Sc<sub>8</sub>As<sub>3</sub>Te<sub>4</sub>S (R-3m, rhombohedral), As<sub>Sc</sub><sup>×</sup> (next to 2 As, 1 S and 3 Te), 32-site supercell, all Δμ = 0 relative to the elemental phases
functional: r2SCAN+SOC
remark: doubtful: it includes the strain energy of another functional's geometry
energy of formation: 3.33 eV

wolframite-type gallium tantalate, Zr<sub>Ga</sub>, 1-in-4 replacement
functional: DFT-LDA
remark: doubtful: it includes the strain energy of another functional's geometry
substitutional energy: -2.93 eV

PtSnMoS6 (P312), sheet, 3 layers
functional: HSE12s
CBM depth below vacuum: 5.73 eV

Y2Pt2In (P4/mbm), (100) surface, 3.8 Å film
functional: SCAN+rVV10
calculated bandgap: 0.00 eV

wolframite-type scandium niobate (P2/c, monoclinic), Ta<sub>Nb</sub>, 1-in-4 replacement
functional: DFT (PBEsol)
substitutional energy: -0.65 eV

La2MnNiO6 (P21/c), (010) surface, 8.1 Å film
functional: HSE06 hybrid DFT
surface energy γ: 1.29 J/m2

Ti<sub>6</sub>Al<sub>2</sub>PN (C2/m, monoclinic)
functional: r2SCAN meta-GGA
V/N: 15.3 A^3/atom

Cu3NiAl6 (Amm2)
functional: rev-vdW-DF2
remark: doubtful: it includes the strain energy of another functional's geometry
enthalpy of formation: -0.20 eV/atom